perfect crystal of fluorite CoSi2, 0 K tension perpendicular to (111), fixed in-plane lattice, zero shear, smallest oriented cell, no slip possible by PBEsol (remark: not checked against measurements) → maximum normal stress in a first-principles tensile test 33.9 GPa